First-principles data

Calculations on CrSnRuO6 (P42nm) with HSE06 yield a magnitude of the largest Cr magnetic moment within atomic spheres of 2.39 μB, a magnitude of the largest Ru magnetic moment within atomic spheres of 1.63 μB and a magnitude of the largest O magnetic moment within atomic spheres of 0.12 μB.
Calculations on CePmO2I2 (P4mm) with r2SCAN+rVV10 shifted to the HSE06 gap yield a direct absorption onset at α = 1 μm⁻¹ of 3.77 eV, a direct absorption onset at α = 10 μm⁻¹ of 6.88 eV and an absorption coefficient at 589 nm from direct transitions of 0.00 per μm.